Computed values

[DFT-r2SCAN] CsLuTe2 (space group P63/mmc), Y substituting for Lu, 1 in 8: lattice constant a = 4.471 Å, lattice constant c = 17.78 Å, mean distance from the doped site to its 6 nearest neighbours = 3.106 Å, change in volume per atom = 0.479 %